Calculated properties

NiPtCu6 (space group P4/mmm) was studied in r²SCAN, where its bulk elastic modulus equals 184 GPa.

Within r²SCAN, Mg<sub>2</sub>Ag<sub>3</sub>In (space group P-3m1) is found to have a bulk elastic modulus of 77 GPa.

YCrB4 (space group Pbam) was studied in r²SCAN, where its bulk elastic modulus equals 203 GPa.

Within r²SCAN, La3Ni2Al7 (space group R-3m) is found to have a bulk elastic modulus of 84 GPa.

Ti<sub>2</sub>Fe<sub>3</sub>Ga (space group P6<sub>3</sub>/mmc) was studied in r²SCAN, where its bulk elastic modulus equals 141 GPa.

Within r2SCAN+rVV10, Rb<sub>3</sub>ZnBr<sub>5</sub> (space group Pnma) is found to have a bulk elastic modulus of 16 GPa.

CaYPd2 (space group P4/mmm) was studied in r²SCAN, where its bulk elastic modulus equals 69 GPa.

C<sub>12</sub>H<sub>12</sub>N<sub>2</sub>O<sub>3</sub>S (space group P-1) was studied in r2SCAN+rVV10, where its bulk elastic modulus equals 14 GPa.

Within r²SCAN, Pt<sub>2</sub>AuSn<sub>6</sub> (space group P-31m) is found to have a bulk elastic modulus of 79 GPa.

Within r2SCAN+rVV10, Ca<sub>2</sub>PbI<sub>6</sub> (space group R-3m) is found to have a bulk elastic modulus of 14 GPa.

Within r²SCAN, LaScAg (space group P4/nmm) is found to have a bulk elastic modulus of 56 GPa.

hcp Mg was studied in r²SCAN, where its bulk elastic modulus equals 40 GPa. Experimentally, Mg (P63/mmc) has a bulk modulus of 36.9 GPa (hexagonal, single crystal, 0 K, Reuss value from single-crystal elastic constants).

Nb<sub>3</sub>PdAu (space group I4mm) was studied in r²SCAN, where its bulk elastic modulus equals 188 GPa.

Within r²SCAN, Mg2CoGa3 (space group Cmcm) is found to have a bulk elastic modulus of 82 GPa.

Within r²SCAN, PaBe<sub>13</sub> (space group Fm-3c) is found to have a bulk elastic modulus of 127 GPa.

Hf3CoAl3Si2 (space group P-62m) was studied in r²SCAN, where its bulk elastic modulus equals 143 GPa.

Within r²SCAN, AgGa<sub>7</sub> (space group Fm-3m) is found to have a bulk elastic modulus of 65 GPa.

Within r²SCAN, AgPt<sub>3</sub>O<sub>6</sub> (space group Cmmm) is found to have a bulk elastic modulus of 215 GPa.

Within r²SCAN, Zr<sub>2</sub>RhAl<sub>3</sub> (space group R-3m) is found to have a bulk elastic modulus of 144 GPa.

Within r2SCAN+rVV10, AgMgInSe<sub>3</sub> (space group Cm) is found to have a bulk elastic modulus of 52 GPa.

Within r²SCAN, ScAuSb<sub>2</sub> (space group Cm) is found to have a bulk elastic modulus of 81 GPa.

FeCoZnGe (space group I-4m2) was studied in r²SCAN, where its bulk elastic modulus equals 152 GPa.

Within r²SCAN, BaAg<sub>2</sub>MgV<sub>2</sub>O<sub>8</sub> (space group P-3) is found to have a bulk elastic modulus of 92 GPa.

Within r2SCAN+rVV10, C6H10N3O11P2Tb (space group C2/c) is found to have a bulk elastic modulus of 34 GPa.